Task: estimate the PBEsol result for the band of the Si-H stretch of SiH3 bonded to Ge (one mode per cell) at the reacting site before the step SiH3* → SiH* + H2(g) (at two bonded surface atoms (Ge-SiH3 and Ge-H)) on otherwise H-covered Si(110) (1.3 nm² cell) (remark: not checked against measurements).
Answer: IR intensity per cell from the dynamic dipole normal to the surface 0.1 km/mol

Task: estimate the rev-vdW-DF2 result for the band of the antisymmetric Hf-Cl stretch of Cl bonded to Hf (one mode per cell) at the reacting site before the step O-HfCl3* + NH3 → O-HfCl2(NH2)* + HCl (earlier: HfCl4 binds at O-H and loses Cl as HCl) on SiO2(101) (α-cristobalite, 4.9 single silanols/nm²) (lateral cell size 1.6 nm²) (remark: not checked against measurements; less sure, as it couples to atoms that were held).
Answer: IR intensity per cell from the dynamic dipole normal to the surface 3.8 km/mol